Computed values

The band of the Si-H stretch of SiH bonded to Ge (one mode per cell) at the reacting site after the step SiH3* → SiH* + H2(g) (at two bonded surface atoms (Ge-SiH3 and Ge-H)) on Si(110) with adsorbed H covering the rest of the surface (1.3 nm² cell) was studied in rev-vdW-DF2 (remark: the product may have lower forms), where its harmonic normal-mode frequency equals 1938 1/cm. A Zn atom (bonded to 4 O; 3.42 Å from the defect) at an O vacancy (charge +2; the missing O was bonded to 1 In, 1 Ga and 1 Zn; nearest metals Zn at 2.2 Å, Ga at 3.0 Å, Zn at 3.4 Å, In at 3.4 Å and Zn at 3.4 Å) in underdense amorphous InGaZnO4 of density 5.24 g/cm³ was studied in LAK on r2SCAN geometries (remark: such values missed their lab check; a learned potential made the glass; the structure isn't a minimum in HSE06; includes a lasting rearrangement of the glass), where its ⁶⁷Zn NMR quadrupolar coupling parameter C_Q equals 27.2 MHz. Within r2SCAN+rVV10, a tetragonal P4mm PbTiO3(001) ferroelectric capacitor with Al(001) electrodes under short-circuit boundary conditions (17 cation planes thick, ending in TiO2, fcc Al strained to fit the film, abrupt single-domain model) (remark: not checked against measurements) is found to have a minimum principal strain of the electrode matched to the film (tensile positive) of -2.6 % and a highest eigenvalue of the in-plane strain tensor of the electrode matched to the film (tension positive) of -2.6 %. Within B3LYP-D4/C-PCM, the second intermediate in the aqueous cleavage of the In-As bond of InCl2(H2O)-AsH2 (a cluster model of InAs) by HBr (3 further explicit waters, etchant at 1 mol/L, its parts already together, a path on which the metal first binds the new group; at this point: with the bond whole and a new group other than water on the metal) is found to have a length of the In–As bond to the leaving group of 2.777 Å, a d(In–Br) of the new bond of 2.653 Å and a bond angle between the newly attached and departing groups of 91 deg. Diffusion of interstitial S in 4H-SiC in No. 186 (path: the lowest for long-range travel within one plane, charge 0) was studied in DFT-HSE06 (remark: a rival form or path lies close; not checked against measurements), where its minimum eigenvalue of ΔP_ij = P_ij(saddle) − ⟨P_ij(ground state)⟩, averaged over orientations, P being the elastic dipole tensor (positive for expansion) equals -1.4 eV, its intermediate principal component of the activation elastic dipole, saddle point minus orientation-averaged ground state (positive if it expands the crystal) equals 0.1 eV and its largest principal value of the saddle-point elastic dipole tensor relative to the orientationally averaged ground-state dipole tensor (positive for lattice expansion) equals 4.6 eV. Within ωB97X-D3(BJ), gaseous TiCpMe2 (name: (cyclopentadienyl)dimethyltitanium) is found to have a charge on the Ti atom from Hirshfeld population analysis (HPA) of 0.44 e, a sum of Hirshfeld atomic charges over the C5H5 ligand of -0.01 e, a Hirshfeld charge on each CH3 ligand of -0.21 e, a net Hirshfeld spin population at the Ti site of 0.94, a Hirshfeld spin population of the cyclopentadienyl (Cp) group of 0.06 and a sum of Hirshfeld atomic spin populations within each CH3 ligand of 0. Within transition-state theory on r2SCAN+rVV10, the reaction [C4H9O3P]H* + MoOCl4 → [C4H9O3P]MoOCl3* + HCl at a full inhibitor layer of butylphosphonic acid (bound by BuPO3H2 → PC4H10O3* + ½ H2; 5.6 per nm²), less one molecule per cell, on clean TiN (100) facet (1.78 nm² cell, gas at 10 Pa) (remark: not checked against measurements; each molecule is taken to wait as the bound ion; the adsorbed precursor is ionized, so this holds only at about one per cell; with estimated vibrations) is found to have an E_a(from adsorbed state, 400 °C) in the Arrhenius rate law of 0.95 eV, a log10(A / s⁻¹) for the reaction from the adsorbed state at 400 °C of 10.9 and a log10 of the first-order rate constant for reaction of the adsorbed species, in s⁻¹, at 400 °C of 3.8. Within one-shot HSE06 on r2SCAN+rVV10 orbitals and geometries, a free-standing (0001)-cut membrane of corundum-structured Ga2O3 (R-3c) comprising 6 cationic layers (indexed on a 5.0 × 5.0 × 13.4 Å cell, bare) (remark: not checked against measurements; the k-mesh can miss a band edge) is found to have an ionisation energy (mean of both faces) of 7.93 eV, an average electron affinity (EA) of the top and bottom surfaces of 3.29 eV and a computed band gap (counting any surface states) of 4.6 eV.